Simulation summary

| Compound | Symmetry | Case | Theory | Remark | Result |
|---|---|---|---|---|---|
| tetragonal Zn₃MoN₄ | I-42m, #121 | - | DFT (r2SCAN) | - | formation energy per atom -0.34 eV per atom |
| Si3As2Se3 | R-3m | - | r²SCAN+rVV10 | - | formation energy per atom -0.08 eV per atom |
| trigonal Co₂AlSi₂(10-10) surface | P3m1, #156 | non-spin-polarized | DFT (r2SCAN) | - | γ_surf 2.09 J m⁻² |
| triclinic SrAuSnF₇ | P-1, #2 | - | DFT (r2SCAN) | - | net magnetization 0.00 μ_B/atom |
| LaMg3InAs4 | R3m | - | r²SCAN+rVV10 | - | crystal density 4.46 g cm⁻³; energy above the convex hull of competing phases 26 meV/atom; cohesive energy of the solid 3.63 eV per atom |
| hexagonal CaAuSb | P6₃mc, #186 | - | r²SCAN+rVV10 | - | bulk modulus B0 54 GPa |
| triclinic Mo₅S₁₆ | P1, #1 | - | r²SCAN+rVV10 | the crystal is unstable | −ΔE_rxn for O₂ uptake 3.75 eV per molecule |
| orthorhombic BaAlSn₃ | Pnma, #62 | - | DFT (r2SCAN) | - | volume per atom 30.5 Å^3/atom |
| hexagonal LiZr₂S₃ | P6₃/mmc, #194 | - | DFT (r2SCAN) | - | formation energy per atom -1.79 eV per atom |
| rutile-type ZrO₂ | - | - | diffusion Monte Carlo on cohesion (with LDA's fixed nodes, against r²SCAN) | - | diffusion Monte Carlo correction to the cohesive energy 0.20 eV per atom |
| triclinic CoRuWTe₆ | P-1, #2 | - | r²SCAN+rVV10 | - | formation energy per atom -0.20 eV per atom |
| orthorhombic Ni₃Pd₅Se | Amm2, #38 | double counting: fixed, bands: r2scan, kelvin: 600 | r²SCAN+DMFT at 600 K with a fixed double counting, paramagnetic | - | DMFT bandgap Eg in the PM phase 0.0 eV; largest long-lived local moment along one axis in paramagnetic DMFT 0.58 Bohr magnetons; maximum DMFT instantaneous local moment √⟨m_z²⟩ 1.04 Bohr magnetons |
| BaCdPF | P63mc | - | DFT (r2SCAN) | - | net magnetization 0.00 μ_B/atom |
| orthorhombic HfMnAs(210) surface | Pnma, #62 | - | DFT (r2SCAN) | - | electron work function 4.01 eV |
| tetragonal ZrMnAu₂ | P4/nmm, #129 | - | DFT (r2SCAN) | - | site magnetic moment (max.) 4.14 Bohr magnetons; magnetization 0.00 T; magnitude of the spin polarisation P at the Fermi energy 0.00 %; lowest energy among non-FM spin configurations, referenced to FM -95 meV per magnetic atom |
| orthorhombic In₆B | Pmmn, #59 | - | DFT (r2SCAN) | - | net magnetization 0.00 μ_B/atom |
| monoclinic Li₂RuNbO₆(011) surface | Pc, #7 | - | DFT (r2SCAN) | - | γ_surf 1.02 J m⁻² |
| cubic Hf₃P₄(100) surface | I-43d, #220 | - | DFT (r2SCAN) | - | γ_surf 1.07 J m⁻² |
| orthorhombic WMo₂B₂ | Cmmm, #65 | - | DFT (r2SCAN) | - | volume per atom 11.4 Å^3/atom |
| TeI2 | I41/amd | - | hybrid DFT (HSE06) | - | theoretical Eg (direct) 1.41 eV; theoretical fundamental gap including spin–orbit effects 1.12 eV |
| Sb2Po2Te | C2/m | - | r²SCAN+rVV10 | - | formation energy per atom -0.07 eV per atom |
| monoclinic Sr₂RuO₅ | P2₁/c, #14 | - | hybrid DFT (HSE06) | - | net magnetization 0.00 μ_B/atom |
| orthorhombic Fe(AsF₆)₂F | Pnma, #62 | - | r²SCAN+U+rVV10 | - | modulus of rigidity 7 GPa; Young's modulus 19 GPa |
| YCo4Si | Cmmm | - | DFT (r2SCAN) | - | crystal density 7.00 g cm⁻³; energy above the convex hull of competing phases 81 meV/atom; cohesive energy of the solid 4.88 eV per atom; electronic density of states at the Fermi level N(EF) 0.63 per eV per atom |
| orthorhombic Ru₂VO₆ | Pnnm, #58 | - | r²SCAN+U | - | volume per atom 10.3 Å^3/atom |
| monoclinic AgMnFeO₄ | P2/c, #13 | - | r²SCAN+U | - | formation energy per atom -1.42 eV per atom |
| ScZr2NbFe8 | R3m | (02-21) surface | r²SCAN+rVV10 | - | γ_surf 2.74 J m⁻² |
| KLiMg2Sb2 | P-3m1 | - | HSEsol | - | volume per atom 27.4 Å^3/atom |
| trigonal FeSc₂TaS₆ | P-31m, #162 | - | HSE06+D3 | - | volume per atom 19.1 Å^3/atom |
| orthorhombic CaNi₅N₄ | Pmm2, #25 | - | DFT (r2SCAN) | - | volume per atom 15.1 Å^3/atom |
| trigonal MgVBe₂ | P3m1, #156 | - | DFT (r2SCAN) | - | crystal density 2.95 g cm⁻³; energy above the convex hull of competing phases 394 meV/atom; cohesive energy of the solid 3.29 eV per atom; electronic density of states at the Fermi level N(EF) 0.53 per eV per atom |
| rhombohedral Y₆Fe₃Ni | R-3m, #166 | - | DFT (r2SCAN) | - | volume per atom 25.5 Å^3/atom |